| Compound | Case | Method | Remark | Quadrupole coupling C_Q of ⁶⁷Zn [MHz] | Field-gradient asymmetry η |
|---|---|---|---|---|---|
| reduced-density amorphous InGaZnO4 (ρ = 5.24 g cm⁻³) | Zn atom (bonded to 4 O at 1.88 to 2.10 Å), defect-free, quenched sample 8 | r2SCAN | such values missed their lab check; a learned potential made the glass | 26.8 | 0.64 |